Calculated properties

HSE06@PBE predicts that a two-dimensional crystal of ordered GeSe₀.₅Te₀.₅ (space group P2₁/m) (1L nanosheet) has a calculated band gap of 1.43 eV.